Relaxed structures from a DFT study of OOH adsorbed on Ir(111) precovered with 2.9 CH2CHCH2 per nm²

They can include metastable forms and reference structures, such as a clean host or a free molecule. Learned potentials proposed many of the starting structures, and made any amorphous part.

A slab (C9H16Ir96O2), relaxed in rev-vdW-DF2 with the first 64 atoms held:
123
Lattice="10.9144 0 0 -5.4572 9.4522 0 0 0 27.5" pbc="T T F"
Ir 1.364 0.788 6
Ir 4.093 0.788 6
Ir 6.822 0.788 6
Ir 9.55 0.788 6
Ir 0 3.151 6
Ir 2.729 3.151 6
Ir 5.457 3.151 6
Ir 8.186 3.151 6
Ir -1.364 5.514 6
Ir 1.364 5.514 6
Ir 4.093 5.514 6
Ir 6.822 5.514 6
Ir -2.729 7.877 6
Ir 0 7.877 6
Ir 2.729 7.877 6
Ir 5.457 7.877 6
Ir 0 0 8.228
Ir 2.729 0 8.228
Ir 5.457 0 8.228
Ir 8.186 0 8.228
Ir -1.364 2.363 8.228
Ir 1.364 2.363 8.228
Ir 4.093 2.363 8.228
Ir 6.822 2.363 8.228
Ir -2.729 4.726 8.228
Ir 0 4.726 8.228
Ir 2.729 4.726 8.228
Ir 5.457 4.726 8.228
Ir -4.093 7.089 8.228
Ir -1.364 7.089 8.228
Ir 1.364 7.089 8.228
Ir 4.093 7.089 8.228
Ir 0 1.575 10.456
Ir 2.729 1.575 10.456
Ir 5.457 1.575 10.456
Ir 8.186 1.575 10.456
Ir -1.364 3.938 10.456
Ir 1.364 3.938 10.456
Ir 4.093 3.938 10.456
Ir 6.822 3.938 10.456
Ir -2.729 6.301 10.456
Ir 0 6.301 10.456
Ir 2.729 6.301 10.456
Ir 5.457 6.301 10.456
Ir -4.093 8.665 10.456
Ir -1.364 8.665 10.456
Ir 1.364 8.665 10.456
Ir 4.093 8.665 10.456
Ir 1.364 0.788 12.684
Ir 4.093 0.788 12.684
Ir 6.822 0.788 12.684
Ir 9.55 0.788 12.684
Ir 0 3.151 12.684
Ir 2.729 3.151 12.684
Ir 5.457 3.151 12.684
Ir 8.186 3.151 12.684
Ir -1.364 5.514 12.684
Ir 1.364 5.514 12.684
Ir 4.093 5.514 12.684
Ir 6.822 5.514 12.684
Ir -2.729 7.877 12.684
Ir 0 7.877 12.684
Ir 2.729 7.877 12.684
Ir 5.457 7.877 12.684
Ir 1.375 2.348 14.916
Ir -1.35 2.358 14.885
Ir 4.091 2.36 14.886
Ir 6.839 2.389 14.916
Ir -2.725 4.729 14.913
Ir 0.015 4.714 14.88
Ir 2.725 4.735 14.94
Ir 5.465 4.723 14.89
Ir -4.077 7.091 14.891
Ir -1.361 7.097 14.946
Ir 1.371 7.081 14.894
Ir 4.096 7.084 14.929
Ir -5.454 9.448 14.932
Ir -2.702 9.443 14.936
Ir 0.012 9.442 14.908
Ir 2.744 9.445 14.888
Ir 8.193 1.564 17.045
Ir -1.332 3.924 17.034
Ir 4.138 3.923 17.043
Ir 5.477 6.292 17.042
Ir -0.035 1.576 17.149
Ir 2.784 1.589 17.127
Ir 5.481 1.577 17.051
Ir 0.027 6.249 17.053
Ir -2.708 6.285 17.149
Ir -4.082 8.654 17.056
Ir 1.361 8.664 17.051
Ir 1.362 3.897 17.203
Ir 2.727 6.264 17.221
Ir -1.358 8.651 17.206
Ir 4.127 8.656 17.168
Ir 6.834 3.913 17.291
H 5.423 0.547 19.19
C 0.187 2.054 19.212
C 2.657 2.138 19.187
C 1.394 2.926 19.184
O -1.321 8.56 19.176
C 6.901 5.057 19.303
C -2.877 5.983 19.257
C 2.78 7.655 19.284
C 3.967 8.487 19.292
C 6.999 3.64 19.427
C 2.771 6.23 19.376
H 1.809 8.165 19.407
H 3.534 2.718 19.512
H 5.917 5.508 19.489
H -0.712 2.556 19.597
H -1.936 5.554 19.628
H 9.259 0.038 19.701
H 0.352 1.1 19.738
H 2.614 1.181 19.733
H 7.968 3.214 19.704
H 3.682 5.745 19.743
H 1.847 5.781 19.748
H -3.074 6.961 19.712
H 4.868 8.01 19.7
H 6.139 3.09 19.819
H 1.364 3.813 19.84
O -0.246 9.276 19.851

A slab (C9H16Ir96O2), relaxed in rev-vdW-DF2 with the first 64 atoms held:
123
Lattice="10.9144 0 0 -5.4572 9.4522 0 0 0 27.5" pbc="T T F"
Ir 1.364 0.788 6
Ir 4.093 0.788 6
Ir 6.822 0.788 6
Ir 9.55 0.788 6
Ir 0 3.151 6
Ir 2.729 3.151 6
Ir 5.457 3.151 6
Ir 8.186 3.151 6
Ir -1.364 5.514 6
Ir 1.364 5.514 6
Ir 4.093 5.514 6
Ir 6.822 5.514 6
Ir -2.729 7.877 6
Ir 0 7.877 6
Ir 2.729 7.877 6
Ir 5.457 7.877 6
Ir 0 0 8.228
Ir 2.729 0 8.228
Ir 5.457 0 8.228
Ir 8.186 0 8.228
Ir -1.364 2.363 8.228
Ir 1.364 2.363 8.228
Ir 4.093 2.363 8.228
Ir 6.822 2.363 8.228
Ir -2.729 4.726 8.228
Ir 0 4.726 8.228
Ir 2.729 4.726 8.228
Ir 5.457 4.726 8.228
Ir -4.093 7.089 8.228
Ir -1.364 7.089 8.228
Ir 1.364 7.089 8.228
Ir 4.093 7.089 8.228
Ir 0 1.575 10.456
Ir 2.729 1.575 10.456
Ir 5.457 1.575 10.456
Ir 8.186 1.575 10.456
Ir -1.364 3.938 10.456
Ir 1.364 3.938 10.456
Ir 4.093 3.938 10.456
Ir 6.822 3.938 10.456
Ir -2.729 6.301 10.456
Ir 0 6.301 10.456
Ir 2.729 6.301 10.456
Ir 5.457 6.301 10.456
Ir -4.093 8.665 10.456
Ir -1.364 8.665 10.456
Ir 1.364 8.665 10.456
Ir 4.093 8.665 10.456
Ir 1.364 0.788 12.684
Ir 4.093 0.788 12.684
Ir 6.822 0.788 12.684
Ir 9.55 0.788 12.684
Ir 0 3.151 12.684
Ir 2.729 3.151 12.684
Ir 5.457 3.151 12.684
Ir 8.186 3.151 12.684
Ir -1.364 5.514 12.684
Ir 1.364 5.514 12.684
Ir 4.093 5.514 12.684
Ir 6.822 5.514 12.684
Ir -2.729 7.877 12.684
Ir 0 7.877 12.684
Ir 2.729 7.877 12.684
Ir 5.457 7.877 12.684
Ir 5.454 0.004 14.884
Ir 8.203 0.005 14.868
Ir 4.098 2.348 14.903
Ir -1.348 2.366 14.904
Ir 1.369 2.356 14.912
Ir 6.811 2.361 14.9
Ir 0.001 4.708 14.904
Ir 2.736 4.735 14.893
Ir 5.467 4.732 14.884
Ir -1.389 7.071 14.936
Ir 1.383 7.078 14.902
Ir 4.107 7.077 14.902
Ir -5.433 9.442 14.928
Ir -2.741 9.449 14.936
Ir -2.703 4.732 14.954
Ir -4.076 7.08 14.979
Ir 8.174 1.548 17.033
Ir 1.397 3.949 17.036
Ir 4.115 3.935 17.031
Ir 0.048 6.308 17.045
Ir -1.301 8.658 17.041
Ir 4.064 8.688 17.037
Ir 0.004 1.575 17.137
Ir 2.755 1.619 17.143
Ir 6.807 3.929 17.051
Ir 5.425 6.259 17.136
Ir -4.09 8.699 17.146
Ir 1.393 8.665 17.05
Ir -1.346 3.925 17.249
Ir -2.711 6.299 17.203
Ir 5.501 1.574 17.282
Ir 2.722 6.312 17.31
O -2.589 6.56 19.01
O -4.047 8.648 19.107
C 3.163 1.605 19.235
C -0.214 1.783 19.241
C 5.04 6.17 19.239
C 4.508 1.022 19.266
C -1.287 2.779 19.294
C 3.685 6.736 19.304
H -3.435 7.867 19.312
C 5.719 1.76 19.421
C -1.048 4.171 19.392
C 2.487 5.978 19.436
H -0.901 9.386 19.43
H 8.608 2.419 19.484
H 3.627 7.814 19.506
H 3.126 2.626 19.641
H -0.027 4.491 19.626
H 5.095 5.132 19.596
H 10.448 0.799 19.654
H 2.401 0.933 19.656
H 0.73 2.156 19.654
H 5.653 2.804 19.742
H -1.831 4.845 19.749
H 2.568 4.917 19.696
H 5.8 6.806 19.705
H 6.601 1.226 19.785
H 1.59 6.473 19.816

A slab (C9H16Ir96O2), relaxed in rev-vdW-DF2 with the first 64 atoms held:
123
Lattice="10.9144 0 0 -5.4572 9.4522 0 0 0 27.5" pbc="T T F"
Ir 1.364 0.788 6
Ir 4.093 0.788 6
Ir 6.822 0.788 6
Ir 9.55 0.788 6
Ir 0 3.151 6
Ir 2.729 3.151 6
Ir 5.457 3.151 6
Ir 8.186 3.151 6
Ir -1.364 5.514 6
Ir 1.364 5.514 6
Ir 4.093 5.514 6
Ir 6.822 5.514 6
Ir -2.729 7.877 6
Ir 0 7.877 6
Ir 2.729 7.877 6
Ir 5.457 7.877 6
Ir 0 0 8.228
Ir 2.729 0 8.228
Ir 5.457 0 8.228
Ir 8.186 0 8.228
Ir -1.364 2.363 8.228
Ir 1.364 2.363 8.228
Ir 4.093 2.363 8.228
Ir 6.822 2.363 8.228
Ir -2.729 4.726 8.228
Ir 0 4.726 8.228
Ir 2.729 4.726 8.228
Ir 5.457 4.726 8.228
Ir -4.093 7.089 8.228
Ir -1.364 7.089 8.228
Ir 1.364 7.089 8.228
Ir 4.093 7.089 8.228
Ir 0 1.575 10.456
Ir 2.729 1.575 10.456
Ir 5.457 1.575 10.456
Ir 8.186 1.575 10.456
Ir -1.364 3.938 10.456
Ir 1.364 3.938 10.456
Ir 4.093 3.938 10.456
Ir 6.822 3.938 10.456
Ir -2.729 6.301 10.456
Ir 0 6.301 10.456
Ir 2.729 6.301 10.456
Ir 5.457 6.301 10.456
Ir -4.093 8.665 10.456
Ir -1.364 8.665 10.456
Ir 1.364 8.665 10.456
Ir 4.093 8.665 10.456
Ir 1.364 0.788 12.684
Ir 4.093 0.788 12.684
Ir 6.822 0.788 12.684
Ir 9.55 0.788 12.684
Ir 0 3.151 12.684
Ir 2.729 3.151 12.684
Ir 5.457 3.151 12.684
Ir 8.186 3.151 12.684
Ir -1.364 5.514 12.684
Ir 1.364 5.514 12.684
Ir 4.093 5.514 12.684
Ir 6.822 5.514 12.684
Ir -2.729 7.877 12.684
Ir 0 7.877 12.684
Ir 2.729 7.877 12.684
Ir 5.457 7.877 12.684
Ir 0.007 0.017 14.931
Ir 8.206 0.008 14.899
Ir 1.376 2.36 14.88
Ir 4.12 2.365 14.895
Ir 6.832 2.357 14.912
Ir 9.543 2.357 14.932
Ir -2.724 4.739 14.876
Ir 0.002 4.733 14.908
Ir 2.707 4.727 14.937
Ir 5.457 4.739 14.886
Ir -1.357 7.074 14.93
Ir 1.363 7.082 14.934
Ir 4.093 7.083 14.924
Ir 6.817 7.094 14.92
Ir -2.724 9.425 14.889
Ir 0.015 9.449 14.889
Ir 2.803 1.547 17.035
Ir -1.41 3.993 17.045
Ir 6.827 3.95 17.032
Ir -1.334 8.684 17.037
Ir 1.401 8.675 17.032
Ir 0.049 1.569 17.119
Ir 1.378 3.876 17.084
Ir 4.109 3.923 17.054
Ir 5.445 6.268 17.138
Ir -4.053 8.691 17.149
Ir 4.124 8.673 17.06
Ir 5.467 1.59 17.19
Ir -2.758 6.294 17.206
Ir 2.74 6.305 17.159
Ir 8.219 1.586 17.293
Ir -0.001 6.322 17.311
O 0.467 2.835 18.77
C 5.946 6.184 19.202
C -3.603 6.777 19.186
C -3.623 8.266 19.201
C 7.266 1.089 19.311
C 5.873 1.571 19.279
H 2.136 2.004 19.342
C 1.01 5.883 19.343
C 2.433 6.253 19.268
C 8.417 1.917 19.424
C -0.062 6.809 19.427
H 7.404 0.018 19.509
H -2.671 8.718 19.518
H 0.789 4.844 19.598
H 5.915 5.149 19.573
H 0.164 7.865 19.614
H 5.756 2.591 19.672
H 8.277 2.973 19.673
H 3.093 5.487 19.694
H 5.2 6.802 19.727
H 2.66 7.246 19.682
H 5.164 0.885 19.762
H 9.351 1.486 19.793
H -2.868 6.281 19.844
H -4.455 8.713 19.77
O 1.366 2.326 19.886
H -0.996 6.466 19.873

A slab (C9H16Ir96O2), relaxed in rev-vdW-DF2 with the first 64 atoms held:
123
Lattice="10.9144 0 0 -5.4572 9.4522 0 0 0 27.5" pbc="T T F"
Ir 1.364 0.788 6
Ir 4.093 0.788 6
Ir 6.822 0.788 6
Ir 9.55 0.788 6
Ir 0 3.151 6
Ir 2.729 3.151 6
Ir 5.457 3.151 6
Ir 8.186 3.151 6
Ir -1.364 5.514 6
Ir 1.364 5.514 6
Ir 4.093 5.514 6
Ir 6.822 5.514 6
Ir -2.729 7.877 6
Ir 0 7.877 6
Ir 2.729 7.877 6
Ir 5.457 7.877 6
Ir 0 0 8.228
Ir 2.729 0 8.228
Ir 5.457 0 8.228
Ir 8.186 0 8.228
Ir -1.364 2.363 8.228
Ir 1.364 2.363 8.228
Ir 4.093 2.363 8.228
Ir 6.822 2.363 8.228
Ir -2.729 4.726 8.228
Ir 0 4.726 8.228
Ir 2.729 4.726 8.228
Ir 5.457 4.726 8.228
Ir -4.093 7.089 8.228
Ir -1.364 7.089 8.228
Ir 1.364 7.089 8.228
Ir 4.093 7.089 8.228
Ir 0 1.575 10.456
Ir 2.729 1.575 10.456
Ir 5.457 1.575 10.456
Ir 8.186 1.575 10.456
Ir -1.364 3.938 10.456
Ir 1.364 3.938 10.456
Ir 4.093 3.938 10.456
Ir 6.822 3.938 10.456
Ir -2.729 6.301 10.456
Ir 0 6.301 10.456
Ir 2.729 6.301 10.456
Ir 5.457 6.301 10.456
Ir -4.093 8.665 10.456
Ir -1.364 8.665 10.456
Ir 1.364 8.665 10.456
Ir 4.093 8.665 10.456
Ir 1.364 0.788 12.684
Ir 4.093 0.788 12.684
Ir 6.822 0.788 12.684
Ir 9.55 0.788 12.684
Ir 0 3.151 12.684
Ir 2.729 3.151 12.684
Ir 5.457 3.151 12.684
Ir 8.186 3.151 12.684
Ir -1.364 5.514 12.684
Ir 1.364 5.514 12.684
Ir 4.093 5.514 12.684
Ir 6.822 5.514 12.684
Ir -2.729 7.877 12.684
Ir 0 7.877 12.684
Ir 2.729 7.877 12.684
Ir 5.457 7.877 12.684
Ir 4.091 2.347 14.884
Ir -1.353 2.366 14.889
Ir 1.375 2.355 14.916
Ir 6.836 2.368 14.888
Ir -2.719 4.734 14.946
Ir 0.001 4.707 14.924
Ir 2.722 4.71 14.89
Ir 5.472 4.703 14.919
Ir -1.367 7.104 14.937
Ir 1.372 7.085 14.887
Ir 4.085 7.095 14.89
Ir 6.815 7.083 14.866
Ir -0.004 9.436 14.922
Ir 2.738 9.446 14.888
Ir 2.748 0.004 14.993
Ir 5.466 9.434 14.95
Ir 5.48 1.579 17.034
Ir 8.204 1.576 17.025
Ir 4.12 3.928 17.041
Ir 0.038 6.268 17.049
Ir 2.72 6.27 17.036
Ir 5.405 6.257 17.03
Ir -0.019 1.565 17.06
Ir -2.784 6.322 17.078
Ir -4.113 8.621 17.11
Ir 1.41 8.644 17.125
Ir 2.731 1.58 17.229
Ir -1.367 3.929 17.167
Ir 1.35 3.935 17.183
Ir -1.269 8.661 17.167
Ir 6.814 3.917 17.33
Ir 4.114 8.652 17.299
O -3.524 7.451 18.768
O -1.279 8.448 19.003
H -2.63 7.875 19.113
C 1.767 8.616 19.23
C 2.706 2.861 19.29
C 1.549 3.745 19.292
C -1.787 3.983 19.265
C 7.69 4.321 19.336
C 3.165 9.074 19.308
C 2.632 1.446 19.384
H 3.692 3.332 19.41
C 6.647 3.357 19.426
C 4.296 8.217 19.414
H 8.778 0.683 19.54
H 6.898 2.308 19.612
H 7.441 5.351 19.609
H 4.13 7.155 19.623
H 1.614 7.593 19.6
H 3.508 0.882 19.717
H 1.672 1.02 19.695
H -1.556 2.994 19.691
H 0.649 3.282 19.71
H 1.742 4.738 19.717
H -1.151 4.759 19.711
H 1.033 9.297 19.679
H 5.236 8.61 19.806
H 5.694 3.673 19.855

A slab (C9H16Ir96O2), relaxed in rev-vdW-DF2 with the first 64 atoms held:
123
Lattice="10.9144 0 0 -5.4572 9.4522 0 0 0 27.5" pbc="T T F"
Ir 1.364 0.788 6
Ir 4.093 0.788 6
Ir 6.822 0.788 6
Ir 9.55 0.788 6
Ir 0 3.151 6
Ir 2.729 3.151 6
Ir 5.457 3.151 6
Ir 8.186 3.151 6
Ir -1.364 5.514 6
Ir 1.364 5.514 6
Ir 4.093 5.514 6
Ir 6.822 5.514 6
Ir -2.729 7.877 6
Ir 0 7.877 6
Ir 2.729 7.877 6
Ir 5.457 7.877 6
Ir 0 0 8.228
Ir 2.729 0 8.228
Ir 5.457 0 8.228
Ir 8.186 0 8.228
Ir -1.364 2.363 8.228
Ir 1.364 2.363 8.228
Ir 4.093 2.363 8.228
Ir 6.822 2.363 8.228
Ir -2.729 4.726 8.228
Ir 0 4.726 8.228
Ir 2.729 4.726 8.228
Ir 5.457 4.726 8.228
Ir -4.093 7.089 8.228
Ir -1.364 7.089 8.228
Ir 1.364 7.089 8.228
Ir 4.093 7.089 8.228
Ir 0 1.575 10.456
Ir 2.729 1.575 10.456
Ir 5.457 1.575 10.456
Ir 8.186 1.575 10.456
Ir -1.364 3.938 10.456
Ir 1.364 3.938 10.456
Ir 4.093 3.938 10.456
Ir 6.822 3.938 10.456
Ir -2.729 6.301 10.456
Ir 0 6.301 10.456
Ir 2.729 6.301 10.456
Ir 5.457 6.301 10.456
Ir -4.093 8.665 10.456
Ir -1.364 8.665 10.456
Ir 1.364 8.665 10.456
Ir 4.093 8.665 10.456
Ir 1.364 0.788 12.684
Ir 4.093 0.788 12.684
Ir 6.822 0.788 12.684
Ir 9.55 0.788 12.684
Ir 0 3.151 12.684
Ir 2.729 3.151 12.684
Ir 5.457 3.151 12.684
Ir 8.186 3.151 12.684
Ir -1.364 5.514 12.684
Ir 1.364 5.514 12.684
Ir 4.093 5.514 12.684
Ir 6.822 5.514 12.684
Ir -2.729 7.877 12.684
Ir 0 7.877 12.684
Ir 2.729 7.877 12.684
Ir 5.457 7.877 12.684
Ir 2.731 0 14.912
Ir -1.35 2.36 14.886
Ir 1.371 2.354 14.916
Ir 4.091 2.357 14.889
Ir 6.834 2.387 14.914
Ir -2.726 4.729 14.912
Ir 0.012 4.715 14.875
Ir 2.725 4.736 14.932
Ir 5.465 4.725 14.889
Ir -4.075 7.093 14.894
Ir -1.367 7.095 14.942
Ir 1.373 7.079 14.893
Ir 4.094 7.09 14.929
Ir -0.008 9.429 14.941
Ir 2.736 9.448 14.887
Ir 5.451 9.447 14.94
Ir 8.199 1.573 17.043
Ir -1.331 3.931 17.035
Ir 4.139 3.928 17.039
Ir 5.479 6.296 17.04
Ir 2.781 1.591 17.122
Ir 5.486 1.583 17.052
Ir 0.025 6.255 17.057
Ir -4.075 8.66 17.058
Ir 1.378 8.673 17.058
Ir -0.025 1.587 17.158
Ir 1.365 3.911 17.193
Ir -2.71 6.292 17.162
Ir 2.734 6.265 17.192
Ir -1.322 8.655 17.191
Ir 4.131 8.667 17.182
Ir 6.836 3.922 17.294
C 0.219 2.091 19.214
C 2.688 2.182 19.171
C 1.423 2.969 19.177
O -1.37 8.779 19.162
C 6.859 5.02 19.3
C -2.93 5.967 19.264
C 2.769 6.347 19.338
H -0.35 7.152 19.266
C 2.825 7.782 19.281
C 4.032 8.564 19.321
C 6.995 3.607 19.425
H 1.867 8.32 19.393
H 3.571 2.766 19.474
H 5.867 5.449 19.494
H -0.679 2.592 19.604
H 9.362 0.127 19.706
H 0.394 1.143 19.747
H 2.661 1.231 19.731
H 7.975 3.206 19.701
H -2.001 5.535 19.661
H 3.66 5.845 19.731
H 1.834 5.931 19.724
H -3.144 6.939 19.724
H 4.92 8.056 19.718
H 6.15 3.024 19.802
H 1.398 3.858 19.83
O -0.439 7.926 19.893

A slab (C9H15Ir96), relaxed in rev-vdW-DF2 with the first 64 atoms held:
120
Lattice="10.9144 0 0 -5.4572 9.4522 0 0 0 27.5" pbc="T T F"
Ir 1.364 0.788 6
Ir 4.093 0.788 6
Ir 6.822 0.788 6
Ir 9.55 0.788 6
Ir 0 3.151 6
Ir 2.729 3.151 6
Ir 5.457 3.151 6
Ir 8.186 3.151 6
Ir -1.364 5.514 6
Ir 1.364 5.514 6
Ir 4.093 5.514 6
Ir 6.822 5.514 6
Ir -2.729 7.877 6
Ir 0 7.877 6
Ir 2.729 7.877 6
Ir 5.457 7.877 6
Ir 0 0 8.228
Ir 2.729 0 8.228
Ir 5.457 0 8.228
Ir 8.186 0 8.228
Ir -1.364 2.363 8.228
Ir 1.364 2.363 8.228
Ir 4.093 2.363 8.228
Ir 6.822 2.363 8.228
Ir -2.729 4.726 8.228
Ir 0 4.726 8.228
Ir 2.729 4.726 8.228
Ir 5.457 4.726 8.228
Ir -4.093 7.089 8.228
Ir -1.364 7.089 8.228
Ir 1.364 7.089 8.228
Ir 4.093 7.089 8.228
Ir 0 1.575 10.456
Ir 2.729 1.575 10.456
Ir 5.457 1.575 10.456
Ir 8.186 1.575 10.456
Ir -1.364 3.938 10.456
Ir 1.364 3.938 10.456
Ir 4.093 3.938 10.456
Ir 6.822 3.938 10.456
Ir -2.729 6.301 10.456
Ir 0 6.301 10.456
Ir 2.729 6.301 10.456
Ir 5.457 6.301 10.456
Ir -4.093 8.665 10.456
Ir -1.364 8.665 10.456
Ir 1.364 8.665 10.456
Ir 4.093 8.665 10.456
Ir 1.364 0.788 12.684
Ir 4.093 0.788 12.684
Ir 6.822 0.788 12.684
Ir 9.55 0.788 12.684
Ir 0 3.151 12.684
Ir 2.729 3.151 12.684
Ir 5.457 3.151 12.684
Ir 8.186 3.151 12.684
Ir -1.364 5.514 12.684
Ir 1.364 5.514 12.684
Ir 4.093 5.514 12.684
Ir 6.822 5.514 12.684
Ir -2.729 7.877 12.684
Ir 0 7.877 12.684
Ir 2.729 7.877 12.684
Ir 5.457 7.877 12.684
Ir 2.726 0.006 14.896
Ir -1.354 2.36 14.892
Ir 1.372 2.354 14.919
Ir 4.088 2.362 14.893
Ir 6.833 2.391 14.925
Ir -2.729 4.73 14.919
Ir 0.014 4.715 14.886
Ir 2.725 4.735 14.938
Ir 5.464 4.723 14.893
Ir -4.081 7.091 14.895
Ir -1.367 7.077 14.91
Ir 1.376 7.078 14.894
Ir 4.096 7.088 14.933
Ir 0.018 9.443 14.902
Ir 2.742 9.445 14.895
Ir 5.451 9.448 14.941
Ir 8.195 1.567 17.049
Ir -1.333 3.931 17.039
Ir 4.133 3.925 17.044
Ir 5.48 6.295 17.045
Ir 5.475 1.557 17.061
Ir 0.007 6.279 17.056
Ir -4.056 8.665 17.061
Ir -1.354 8.658 17.069
Ir 1.335 8.673 17.065
Ir -0.029 1.583 17.157
Ir 2.792 1.566 17.154
Ir 1.362 3.907 17.194
Ir -2.695 6.311 17.177
Ir 2.728 6.265 17.195
Ir 4.128 8.663 17.173
Ir 6.834 3.92 17.286
C 0.2 2.093 19.212
C 2.669 2.192 19.19
C 1.402 2.978 19.177
C 6.881 5.031 19.299
C -2.9 5.971 19.272
C 2.739 6.312 19.345
C 2.795 7.742 19.27
C 3.999 8.537 19.307
C 6.998 3.615 19.418
H 1.838 8.285 19.361
H 3.549 2.784 19.489
H 5.893 5.47 19.492
H -0.701 2.591 19.597
H 9.32 0.098 19.698
H 0.375 1.147 19.75
H 7.973 3.2 19.694
H -1.965 5.541 19.657
H 3.628 5.809 19.743
H 1.797 5.895 19.709
H -3.123 6.936 19.747
H 4.886 8.033 19.713
H 2.627 1.262 19.783
H 6.145 3.045 19.795
H 1.368 3.863 19.836
